First-principles data

At the G0W0@ωB97X-D3(BJ)//ωB97X-D3(BJ) level, gaseous H2NO (name: aminoxyl radical) (remark: not checked against measurements) shows a binding energy of occupied level 7, counted from the highest, with levels of like energy grouped of 17.1 eV, a binding energy of occupied level 8, counted from the highest, with levels of like energy grouped of 19.5 eV, a binding energy of occupied level 9, counted from the highest, with levels of like energy grouped of 24.9 eV, a binding energy of occupied level 10, counted from the highest, with levels of like energy grouped of 25.8 eV, a binding energy of occupied level 11, counted from the highest, with levels of like energy grouped of 33.5 eV and a binding energy of occupied level 12, counted from the highest, with levels of like energy grouped of 34.5 eV.
At the PBEsol on HSE06 geometries level, a nearest-neighbor Ge_Si–Cu_i pair in quartz (SiO2) in No. 154 (charge 0, spin 1/2, about C1 symmetry, nucleus: Ge with 4 O at 1.76 to 2.09 Å and 1 Cu at 2.33 Å, part of the defect, 2.33 Å from the atom with the most spin) (remark: this charge is never the stable one; the isotropic part lacks core polarization) shows an isotropic hyperfine coupling A_iso of the ⁷³Ge nucleus of -386 MHz and an anisotropic ⁷³Ge hyperfine coupling constant b (A∥ = a + 2b) of -7.97 MHz.
At the LAK ΔSCF on r2SCAN geometries level, an O atom (neighbours Ga at 1.84 Å (which has 4 O), Ga at 1.84 Å (3 O), Zn at 1.89 Å (4 O); 2.61 Å from the defect) at an O vacancy holding one H (charge -1; as H on metal; the missing O was bonded to 3 Ga; nearest metals Ga at 1.8 Å, Ga at 1.8 Å, Ga at 1.9 Å, Zn at 3.6 Å and Ga at 3.6 Å) in amorphous gallium zinc oxide with an atomic Ga:Zn ratio of 5:1 (remark: not checked against measurements; a learned potential made the glass; metals trap two of the electrons; without the cell's charged background, about 0.2 eV higher per unit of positive charge) shows an O 1s BE shift vs. mean O BE of the defect-free film of -0.32 eV.
According to PBE0-D3(BJ)/SMD//B3LYP-D4, the aqueous cleavage of the Ta-O bond of TaO(OH)2-OTaO(OH)2 (a cluster model of Ta2O5) by H2O2 (keeping its O-O bond) (3 further explicit waters, etchant at 1 mol/L, a path on which the metal first binds the new group) (remark: this method missed its lab check; the change with temperature is unreliable; the metal has fewer neighbors than in many solids, so may react far more easily than its film; the metal may hold too few waters; ωB97M-V's barriers on metals are below measured ones; forms with a further bridge, which can be much lower, were left out) has a log10 of the Eyring rate constant per bond (s⁻¹) at 80 °C and 1 M etchant of 2.5.
At the LAK ΔSCF on r2SCAN geometries level, a Ga atom (neighbours O at 1.83, 1.84, 1.84 and 1.89 Å; nearest metal Zn at 2.92 Å) in amorphous gallium zinc oxide with an atomic Ga:Zn ratio of 1:5 (quenched structure 4, no defects) (remark: not checked against measurements; a learned potential made the glass) shows a Ga 2p BE shift vs. mean Ga BE of the defect-free film of -0.03 eV.
At the harmonic transition-state theory on r2SCAN+rVV10//rev-vdW-DF2 level, the reaction AlH(Me-amd)* → Al(Me-amd)* + H* on Al/Cu-terminated η2-CuAl(001) (axes b < c < a) (Me-amd: N,N'-dimethylacetamidinate) (remark: the same calculation in rev-vdW-DF2 missed its lab check on barriers; the barrier may be too low, as DFT didn't follow the whole path) shows a log10 of the forward rate coefficient in s⁻¹ at 200 °C of 0.9, a log10 of the forward rate coefficient in s⁻¹ at 300 °C of 3.4, a log10 of the forward rate coefficient in s⁻¹ at 400 °C of 5.1 and a base-10 logarithm of the per-site reverse rate constant in s⁻¹ at 300 °C and unit coverages of 10.7.
At the RPBE level, Sn diffusion along the coincidence interface of Cu(111) with Ta-terminated trigonal Ta2N(0001) (13:9 coincidence cell, rotation angle 13.9°, Ta2N strained by -1.2% and -1.2%) (remark: the same calculation in r2SCAN missed its lab check; an idealized interface) shows a migration energy of the substitutional tin–copper vacancy complex along [-101] of 1.10 eV and a migration energy of the substitutional tin–copper vacancy complex along [1-21] of 1.10 eV.
At the r2SCAN+rVV10 level, a top Zn atom (originally bonded to 5 F) carrying 1 dmae (the surface has 1 F fewer; dmae = 2-dimethylaminoethoxide) on ZnF2(110) (1.65 nm² cell) shows a Bader partial charge on the zinc atom of 1.46 e, a summed ligand Bader charge of -0.50 e, an outward displacement of the Zn atom of 0.30 angstrom, a shortest Zn–surface bond length of 2.05 angstrom and a remaining surface coordination of the Zn atom, ligands excluded of 5.
At the r2SCAN+rVV10 level, the reaction H2O(g) + Cl* → OH* + HCl(g) (exchange with a surface group; the molecule's H atom bonds to the surface group's Cl atom, and the rest of the molecule stays on the surface) at a surface Ga atom on GaN(11-20) slab, otherwise clean (H adsorbed on a neighboring N atom, simulation cell of 1.14 nm²) (remark: not checked against measurements) shows an adsorption energy E_ads of the reactant (negative = exothermic) of -1.75 eV and a final-state energy with the by-product desorbed, referenced to the isolated reactants of 0.59 eV.
According to RPBE//r2SCAN+rVV10, the etch step (*C)3CH + HCl(g) → (*C)3CCl + H2(g) (HCl replacing H) on diamond(111) with one H on each top C atom (simulation cell of 0.88 nm²) (remark: not checked against measurements) has an adsorption energy E_ads before reaction (negative = exothermic) of 0.04 eV, a ΣE(isolated products) − ΣE(isolated reactants) of 0.99 eV, a relative energy of the adsorbed product state (separated reactants = 0) of 1.01 eV and a desorption energy of the gas-phase product of -0.02 eV.
According to PBEsol ΔSCF on r2SCAN+rVV10 geometries, a B atom (bonded to 3 F, and to O of the surface) of intact adsorbed BF3 on aminated m-HfO2(001) with 3.8 bridging NH2/nm² and 3.8 bridging OH/nm² (at a coverage of 0.95/nm²) (remark: not checked against measurements; the surface is metastable, as it has a lower form) has a B 1s binding energy shift relative to B bonded to 3 F in gas-phase BF3 of -4.34 eV.
At the r2SCAN ΔSCF level, a metal with a share of the trapped electrons at an O vacancy holding one H (charge -1; with two electrons trapped on metals) in amorphous In-Ga-Zn oxide (In:Ga:Zn = 3:1:2) (remark: not checked against measurements; a learned potential made the glass; without the cell's charged background, about 0.2 eV higher per unit of positive charge; most sites may ionize in a larger cell; some sites aren't minima in HSE06; some sites include a lasting rearrangement of the glass; most sites are probably less stable than at charge +1) shows an In 3d core-level shift (CLS) averaged over the 7 sites with 5 O as bonded neighbours and referenced to the mean In binding energy in the defect-free film of -0.34 eV.